Computed values

DFT (LDA) run on Mn2AlAu (P4/mmm) finished: calculated band gap = 0.00 eV
DFT-HSE06 run on V4Ti3Nb2 (P-3m1) finished: calculated band gap = 0.00 eV
DFT-HSE06 run on MgZn5SiO8 (Immm), on the lattice of Zn5CdSiO8 finished: calculated band gap = 3.13 eV
TPSS run on BaOsGeO6 (P312), +3.6% shear strain between [1-100] and [11-20] (remark: doubtful: the gap is so narrow that the bands may be crossed or inverted) finished: calculated band gap = 0.11 eV
DFT-HSE06 run on ZnPd2Cd (Fm-3m) finished: calculated band gap = 0.00 eV
DFT (LDA) run on In4Ga3As4Sb3 (R3m), +2% biaxial strain parallel to (0001) finished: calculated band gap = 0.00 eV
rev-vdW-DF2 run on Ni3Pt5 (I-4m2) finished: calculated band gap = 0.00 eV
HSEsol run on Ga2AlIn3P3Sb3 (P31m), P31m configuration, 67% heteroatomic pairs finished: calculated band gap = 0.55 eV